C₆N₁₆ (space group P6₃/m), (101̄1) surface
functional: r2SCAN
ionization energy: 6.8 eV

Ca₂Cu₁₅Li₂ (space group R3̄m), (112̄0) surface
functional: r2SCAN
surface energy: 1.3 J/m²

As₂NdPd₄ (space group P4₂/mnm)
functional: r2SCAN
formation energy: -0.8 eV per atom

orthorhombic HfO₃Sr (space group Pnma)
functional: HSE06
magnetic moment: 0.0 μB per atom